Simulation summary

CdFe₂MgO₂₄P₆Ti₂ in #146; r2SCAN+U; heat of formation: -2.56 eV atom⁻¹